DFT results

crystal & symmetry & case & theory & remark & result \\
\hline
Sr$_{2}$ZnO$_{2}$Br$_{2}$ & C2/m, monoclinic & (100) in-plane biaxial strain of -1% & PBEsol & - & calculated band gap 3.66 eV \\
Ba$_{2}$AuP & R3m, rhombohedral & - & MACE-MPA-0 (machine-learned potential) & - & Debye characteristic temperature from elastic data 125.3 K \\
PbSn$_{4}$S$_{5}$ & R-3m, rhombohedral & - & r2SCAN+SOC & - & cell volume per atom 24.9 A^3/atom \\
Zn3ScAlS6 & R3m, #160 & - & GAM & doubtful: the gap is so narrow that the bands may be inverted & CBM effective mass 0.74 m0 \\
Na2ZnGeSeS3 & Cm & - & PBEsol & doubtful & hole effective mass m$_{h}$* harmonically averaged over directions 0.996 m0 \\
Ba2V2Se2OF2 & I4/mmm & - & PBEsol & not the ground state; doubtful: it relaxed to a cell whose proportions differ from the given one's by over 8% & formation energy from the elements -2.27 eV/atom \\
TiNb$_{2}$Ru$_{3}$ & P4/mmm, tetragonal & - & PBEsol & - & calculated band gap 0.00 eV \\
Ti$_{2}$Ru$_{3}$Sb$_{2}$ & R3m, rhombohedral & - & r2SCAN & - & formation energy from the elements -0.65 eV/atom \\
LaSc$_{2}$H$_{3}$At$_{6}$ & Cm, monoclinic & using the LaSc$_{2}$F$_{3}$At$_{6}$ cell parameters & HSE06+D3(BJ) & - & calculated band gap 2.70 eV \\
hexagonal MnCoGe & P6$_{3}$/mmc, hexagonal & (10-10) in-plane biaxial strain of +0.8% & PET-OMat-S (machine-learned potential) & - & lowest optical-branch frequency at the BZ center (negative for an imaginary mode) 101.4 cm-1 \\
Zr$_{6}$WPt & I4/mmm, tetragonal & at a pressure of 1.5 GPa & optPBE-vdW & - & density of states within about 0.2 eV of the Fermi energy 1.147 states/eV per atom \\
Gd$_{3}$ScN & Pm-3m, cubic & - & PBEsol & - & second-order elastic constant C$_{44}$ 43.53 GPa; maximum site-projected spin moment 6.998 μ_B; isotropic Poisson ratio (VRH) 0.265; polycrystalline longitudinal sound velocity 4.040 km s⁻¹; speed of sound (shear waves, polycrystal) 2.284 km s⁻¹; Debye characteristic temperature from elastic data 265.6 K \\